PBE0-D3(BJ)//ωB97X-D3(BJ) gives the gas-phase dissociation SiCl3 → SiCl2 + Cl (remark: not checked against measurements) a dissociation energy at 0 K of 2.99 eV. r²SCAN-D4//ωB97X-D3(BJ) predicts that the gas-phase dissociation Mg(SMe)2 → Mg(SMe) + SMe (remark: not checked against measurements) has a dissociation energy at 0 K of 3.04 eV.